Formula; Space group; Functional; Result
rhombohedral C3In2Zr5; No. 166; DFT (r2SCAN); resistivity times mean free path along worst axis 126 ×10⁻¹⁶ Ω m²
hexagonal AuGeLu; No. 186; DFT (r2SCAN); "quadrupole coupling size (Ge) 23.1 MHz; highest NQR line (Ge) 3.85 MHz"
trigonal FeO6PtSb; No. 163; hybrid DFT (HSE06); "computed least direct gap 2.74 eV; computed band gap with spin-orbit coupling 2.67 eV"
monoclinic CuO5Ti2; No. 15; r2SCAN+U; "quadrupole coupling size (Ti) 13.8 MHz; highest NQR line (Ti) 2.95 MHz"